Simulation summary

Ga₂Ti₆O [Fm3̄m] was studied in PET-OMAD-S (machine-learned potential), where its shear modulus (Hill average) equals 51.76 GPa, its Young's modulus (Hill average) equals 137.2 GPa, its elastic constant C11 equals 183.9 GPa, its elastic constant C12 equals 103.8 GPa, its elastic constant C44 equals 61.46 GPa and its Poisson's ratio (Hill average) equals 0.325. Pd₅NiTa₄ [Cmmm] was studied in PET-OMat-S (machine-learned potential), where its shear modulus (Hill average) equals 66.02 GPa, its Young's modulus (Hill average) equals 176.7 GPa, its Poisson's ratio (Hill average) equals 0.338, its longitudinal speed of sound in a polycrystal equals 4.414 km/s, its transverse speed of sound in a polycrystal equals 2.182 km/s and its elastic Debye temperature equals 291.0 K.